compound & space group & functional & formation energy per atom [eV atom⁻¹] \\
\hline
alpha-CoO$_6$V$_2$ & C2/m, No. 12 & r²SCAN+U & -2.12 \\
CdCu$_2$PbS$_3$Se & Cm, No. 8 & r2SCAN & -0.42 \\
Ni3InN & Pm-3m & r2SCAN & -0.14 \\
BeCN$_2$ & I$\bar{4}$m2, No. 119 & r2SCAN & -0.54 \\
Ga$_5$RhTi$_6$ & Immm, No. 71 & r2SCAN & -0.57 \\
Si$_3$Sr$_2$Zn & Imm2, No. 44 & r2SCAN & -0.44 \\
Al$_3$O$_7$P & R3m, No. 160 & HSE06 & -2.92 \\
Cr$_4$GaS$_8$ & F$\bar{4}$3m, No. 216 & r2SCAN & -0.95 \\